First-principles data

rev-vdW-DF2 run on Al(dmap)Cl adsorbed on Al/Cu-terminated η2-CuAl(001) (axes b < c < a), dmap: 1-dimethylamino-2-propoxide finished: Bader net charge Q_ads = -0.73 e, work function shift on adsorption at 1 adsorbate per 1.23 nm² = -1.51 eV, highest harmonic vibrational frequency of the adsorbate = 3054 1/cm
rev-vdW-DF2 run on NH2 adsorbed on Ir(111) with a precoverage of 1.9 CH2CHCH2 nm⁻², lateral cell area: 1.03 nm² finished: Bader net charge Q_ads = -0.23 e, ΔΦ (after minus before adsorption) = -0.37 eV, highest harmonic vibrational frequency of the adsorbate = 3420 1/cm
rev-vdW-DF2 run on OH* on Al/Rh-terminated RhAl(110) precovered with 6.9 Al(CH3)/nm², lateral cell area: 1.01 nm² (remark: the surface itself rearranges; the layer rearranges into a higher form than its reference, and a lower one may exist; an adsorbed state may be short-lived) finished: Bader net charge Q_ads = -0.85 e, ΔΦ (after minus before adsorption) = 0.33 eV, highest harmonic vibrational frequency of the adsorbate = 3705 1/cm
rev-vdW-DF2 run on Me-amd adsorbed on Ru(10-15) precovered with 13.3 O per nm², 1.35 nm² cell, Me-amd: N,N'-dimethylacetamidinate (remark: the layer rearranges into a higher form than its reference, and a lower one may exist; the search may have missed a lower arrangement of the layer) finished: Bader net charge Q_ads = 0.04 e, ΔΦ (after minus before adsorption) = -1.33 eV, highest harmonic vibrational frequency of the adsorbate = 3073 1/cm